Computed values

formula & case & theory & remark & harmonic wavenumber (intensity-weighted mean) [cm-1] & harmonic wavenumber with D in place of H [cm-1] \\
\hline
(101)-oriented alpha-cristobalite SiO$_2$ with 4.9 Q3 Si-OH surface sites per nm² & band of the O-H stretch of weakly hydrogen-bonded OH bonded to Si (the higher in wavenumber of 2 such; 2 modes per cell) at the reacting site before the step O-H* + Hf(MeCp)2Me(OMe) → O-Hf(MeCp)2(OMe)* + CH4, simulation cell of 1.6 nm² & r2SCAN+rVV10 & such values missed their lab check in r2SCAN+rVV10 & 3773 & 2747 \\